First-principles data

Within MS2, K2 Nb1 O6 Ta1 in P4/mmm (remark: doubtful: it includes the strain energy of another functional's geometry) is found to have an E − E(Pm) of 2.01 meV atom⁻¹.
Within rigid-ion Morse (force field), cubic BTO is found to have an E − E(Pm) of 0.00 meV atom⁻¹.
Within MACE-MPA-0 (machine-learned potential), ordered In₀.₇₅Ga₀.₂₅N in P6₃mc is found to have an E − E(Pm) of -15.92 meV atom⁻¹.
Within PET-OMAD-S (machine-learned potential), C1 N1 Nb1 Ta1 in Amm2 (started as Amm2) is found to have an E − E(Pm) of 0.00 meV atom⁻¹.
PtAu in Pm-3m was studied in PET-OMAD-S (machine-learned potential), where its E − E(Pm) equals 77.29 meV atom⁻¹.
Within MACE-MPA-0 (machine-learned potential), 2H-Si₀.₅Ge₀.₅ is found to have an E − E(Pm) of 16.61 meV atom⁻¹.
MgZnO2 in R-3m was studied in PBE+D3, where its E − E(Pm) equals -58.36 meV atom⁻¹.
GeC (germanium carbide) in P6̄m2 was studied in rSCAN (remark: doubtful: it includes the strain energy of another functional's geometry), where its E − E(Pm) equals 879.4 meV atom⁻¹.
Within r²SCAN+rVV10, ordered CdSe₀.₂₅Te₀.₇₅ in Pmm2 (remark: doubtful: it includes the strain energy of another functional's geometry) is found to have an E − E(Pm) of -4.83 meV atom⁻¹.
N2 O1 Zr2 in C2/m was studied in MACE-MPA-0 (machine-learned potential), where its E − E(Pm) equals -43.36 meV atom⁻¹.
ordered Cd₀.₅Zn₀.₅S in P4̄m2 was studied in GGA-PBEsol, where its E − E(Pm) equals -11.82 meV atom⁻¹.